Q: What does r2SCAN meta-GGA give for hexagonal InTa7O19 in P-6c2?
A: The second-order elastic constant C11 is 301 GPa, the second-order elastic constant C12 is 262 GPa, the second-order elastic constant C13 is 94.4 GPa, the second-order elastic constant C33 is 376 GPa and the second-order elastic constant C44 is 51.7 GPa.

Q: What does r2SCAN meta-GGA give for monoclinic Ga7BN8 in Cm?
A: The second-order elastic constant C46 is 7.0 GPa.

Task: estimate the r2SCAN+rVV10 and r2SCAN result for In2S5 in Cc.
Answer: second-order elastic constant C46 -1.3 GPa

Q: What does r2SCAN meta-GGA give for rhombohedral ZnSe (zinc selenide) in R3m?
A: The second-order elastic constant C11 is 108 GPa, the second-order elastic constant C12 is 49.0 GPa, the second-order elastic constant C13 is 37.4 GPa, the second-order elastic constant C33 is 123 GPa, the second-order elastic constant C44 is 25.6 GPa and the second-order elastic constant C14 is -3.5 GPa.

Q: What does r2SCAN meta-GGA give for orthorhombic NaAg(NO2)2 (silver sodium nitrite) in Fdd2?
A: The second-order elastic constant C11 is 21.9 GPa, the second-order elastic constant C12 is 22.2 GPa, the second-order elastic constant C13 is 15.0 GPa, the second-order elastic constant C22 is 52.5 GPa, the second-order elastic constant C23 is 20.4 GPa and the second-order elastic constant C33 is 92.9 GPa.

Task: estimate the r2SCAN meta-GGA result for monoclinic V2O5 (vanadium pentoxide) in Cc.
Answer: second-order elastic constant C11 160 GPa, second-order elastic constant C12 39.5 GPa, second-order elastic constant C13 38.2 GPa, second-order elastic constant C22 45.7 GPa, second-order elastic constant C23 1.5 GPa and second-order elastic constant C33 53.3 GPa

Task: estimate the r2SCAN+rVV10 and r2SCAN result for tetragonal AgCd2AlSe4 in I-42m.
Answer: second-order elastic constant C11 72.4 GPa, second-order elastic constant C12 51.7 GPa, second-order elastic constant C13 51.5 GPa, second-order elastic constant C33 65.8 GPa, second-order elastic constant C44 22.2 GPa and second-order elastic constant C66 23.0 GPa

Task: estimate the r2SCAN meta-GGA result for tetragonal Zn2GaPN4 in I-4.
Answer: second-order elastic constant C16 0.4 GPa

Q: What does r2SCAN meta-GGA give for tetragonal CdZnGe2As4 in I-4?
A: The second-order elastic constant C11 is 99.7 GPa, the second-order elastic constant C12 is 47.6 GPa, the second-order elastic constant C13 is 49.7 GPa, the second-order elastic constant C33 is 95.1 GPa, the second-order elastic constant C44 is 48.5 GPa and the second-order elastic constant C66 is 46.5 GPa.

Q: What does r2SCAN meta-GGA give for monoclinic Cu2CdSiTeSe3 in Cm?
A: The second-order elastic constant C11 is 107 GPa, the second-order elastic constant C12 is 34.7 GPa, the second-order elastic constant C13 is 51.3 GPa, the second-order elastic constant C22 is 104 GPa, the second-order elastic constant C23 is 53.2 GPa and the second-order elastic constant C33 is 78.9 GPa.

Task: estimate the r2SCAN+rVV10 and r2SCAN result for SiSeS in Ima2.
Answer: second-order elastic constant C11 117 GPa, second-order elastic constant C12 -1.0 GPa, second-order elastic constant C13 5.0 GPa, second-order elastic constant C22 14.4 GPa, second-order elastic constant C23 11.3 GPa and second-order elastic constant C33 13.9 GPa

Task: estimate the r2SCAN meta-GGA result for orthorhombic CuGeON in Pmc2_1.
Answer: second-order elastic constant C11 247 GPa, second-order elastic constant C12 56.8 GPa, second-order elastic constant C13 18.2 GPa, second-order elastic constant C22 154 GPa, second-order elastic constant C23 58.6 GPa and second-order elastic constant C33 95.8 GPa

Q: What does r2SCAN meta-GGA give for InAlN2 in Pna21?
A: The second-order elastic constant C44 is 82.6 GPa, the second-order elastic constant C55 is 78.1 GPa and the second-order elastic constant C66 is 93.0 GPa.

Task: estimate the r2SCAN+rVV10 and r2SCAN result for In2TeS2 in I41md.
Answer: second-order elastic constant C11 40.9 GPa, second-order elastic constant C12 9.1 GPa, second-order elastic constant C13 11.3 GPa, second-order elastic constant C33 36.4 GPa, second-order elastic constant C44 14.3 GPa and second-order elastic constant C66 9.2 GPa

Q: What does r2SCAN+rVV10 and r2SCAN give for monoclinic GaAl2Sb3 in Cc?
A: The second-order elastic constant C11 is 107 GPa, the second-order elastic constant C12 is 35.5 GPa, the second-order elastic constant C13 is 29.1 GPa, the second-order elastic constant C22 is 107 GPa, the second-order elastic constant C23 is 29.2 GPa and the second-order elastic constant C33 is 113 GPa.

Task: estimate the r2SCAN meta-GGA result for monoclinic Ag2ZnSiO4 in Pc.
Answer: second-order elastic constant C11 151 GPa, second-order elastic constant C12 100 GPa, second-order elastic constant C13 112 GPa, second-order elastic constant C22 115 GPa, second-order elastic constant C23 95.0 GPa and second-order elastic constant C33 170 GPa

Q: What does r2SCAN meta-GGA give for monoclinic Mg2Si5N8 in Cc?
A: The second-order elastic constant C11 is 321 GPa, the second-order elastic constant C12 is 107 GPa, the second-order elastic constant C13 is 89.9 GPa, the second-order elastic constant C22 is 313 GPa, the second-order elastic constant C23 is 75.8 GPa and the second-order elastic constant C33 is 315 GPa.

Task: estimate the r2SCAN meta-GGA result for orthorhombic Ca3MoN4 in Pmn2_1.
Answer: second-order elastic constant C11 145 GPa, second-order elastic constant C12 102 GPa, second-order elastic constant C13 68.9 GPa, second-order elastic constant C22 148 GPa, second-order elastic constant C23 66.4 GPa and second-order elastic constant C33 86.3 GPa

Task: estimate the r2SCAN meta-GGA result for orthorhombic La3SiO2N3 in Fmm2.
Answer: second-order elastic constant C11 227 GPa, second-order elastic constant C12 111 GPa, second-order elastic constant C13 86.8 GPa, second-order elastic constant C22 253 GPa, second-order elastic constant C23 101 GPa and second-order elastic constant C33 225 GPa

Q: What does r2SCAN meta-GGA give for tetragonal CuBO2 in I-42d?
A: The second-order elastic constant C11 is 337 GPa, the second-order elastic constant C12 is 173 GPa, the second-order elastic constant C13 is 175 GPa, the second-order elastic constant C33 is 319 GPa, the second-order elastic constant C44 is 73.6 GPa and the second-order elastic constant C66 is 92.6 GPa.

Task: estimate the r2SCAN+rVV10 and r2SCAN result for AgBi5Se8 in F-43m.
Answer: second-order elastic constant C11 58.1 GPa, second-order elastic constant C12 48.3 GPa and second-order elastic constant C44 7.8 GPa

Q: What does r2SCAN meta-GGA give for orthorhombic ordered Cd0.5Zn0.5S in Pmc2_1?
A: The second-order elastic constant C11 is 99.0 GPa, the second-order elastic constant C12 is 53.8 GPa, the second-order elastic constant C13 is 43.9 GPa, the second-order elastic constant C22 is 105 GPa, the second-order elastic constant C23 is 48.8 GPa and the second-order elastic constant C33 is 120 GPa.

Task: estimate the r2SCAN and PBEsol+U result for PdCrGeO6 in P42nm.
Answer: second-order elastic constant C11 309 GPa, second-order elastic constant C12 232 GPa, second-order elastic constant C13 171 GPa, second-order elastic constant C33 513 GPa, second-order elastic constant C44 108 GPa and second-order elastic constant C66 235 GPa

Q: What does r2SCAN+rVV10 and r2SCAN give for tetragonal Hg2Cd3SeS4 in I-4m2?
A: The second-order elastic constant C11 is 86.4 GPa, the second-order elastic constant C12 is 41.0 GPa, the second-order elastic constant C13 is 55.7 GPa, the second-order elastic constant C33 is 70.2 GPa, the second-order elastic constant C44 is 18.5 GPa and the second-order elastic constant C66 is 7.9 GPa.